## CoSi₂ (Fm3̄m, No. 225), randomly distributed C interstitials, 5.8 per 100 lattice sites, initial site selected by a machine-learning potential
r2SCAN on PBEsol geometries results
remark: the interstitials may not be on their most stable site; many defects may have changed form on relaxing; not fully relaxed
energy change per interstitial when started instead near Co sites, with those Co atoms pushed between the sites: 0.03 eV
change in energy per interstitial if begun instead on the site that a DFT search chose: -0.23 eV

## gaseous B(OMe)2, name: dimethoxoboron
binary-encounter-Bethe (BEB) theory on Hartree-Fock orbitals with an ωB97M-V threshold results
remark: this method missed its lab check
maximum total electron-impact ionization cross section: 10.0 Å²